Calculated properties

According to DFT-HSE06, the (010) surface of Mn2Co3Si (Cmmm) (11.9 Å film) (remark: doubtful: it includes the strain energy of another functional's geometry) has a surface energy σ of 1.9 J/m².

According to PBEsol+D3(BJ), the (010) face of Ga4AlAs5 (Cm) (8.1 Å film) (remark: doubtful: it includes the strain energy of another functional's geometry) has a surface energy σ of 1.0 J/m².